Simulation summary

A full inhibitor layer of (dimethylamino)dimethyl(3,3,3-trifluoropropyl)silane (bound by SiMe2(C2H4CF3)(NMe2) + H* → SiC5H10F3* + C2H7N) on amorphous Al2O3 surface with an OH density of 7.2 nm⁻² (in-plane cell area 1.11 nm², areal density of 1.8 molecules/nm²) was studied in r²SCAN+rVV10 (remark: one patch of a glass that a learned potential made; the slab has a lower form), where its average Si-O bond length to the surface equals 1.61 Å, its average F-Al bond length to the surface equals 2.29 Å, its mean charge of a molecule's largest adsorbed fragment from Bader analysis equals 0.81 e and its change in the surface-normal dipole moment per cell compared with the uninhibited surface, positive if its positive end is on the vacuum side equals 0.13 e Å.
A full inhibitor layer of (dimethylamino)trimethylsilane (bound by SiMe3(NMe2) + H* → SiC3H9* + C2H7N) on β-Si3N4(0001) with 6.0 OH and 6.0 NH per nm² (1.50 nm² cell, 2.0 molecules per nm²) was studied in r²SCAN+rVV10 (remark: the slab has a lower form), where its average Si-O bond length to the surface equals 1.66 Å, its mean charge of a molecule's largest adsorbed fragment from Bader analysis equals 0.87 e and its change in the surface-normal dipole moment per cell compared with the uninhibited surface, positive if its positive end is on the vacuum side equals 0.92 e Å.